Calculations on a bilayer of ZrSSe (S-Zr-Se from the bottom) on SnS2 in AbC CbA stacking (sites lettered from the bottom, anions in capitals, strained to a common lattice) with LDA (remark: not checked against measurements) yield a ΔE vs. AbC AcB stacking of 50.20 meV per unit cell, an interlayer distance between facing atomic planes of 3.447 Å and an out-of-plane potential difference (top minus bottom, in vacuum) of -174.1 mV.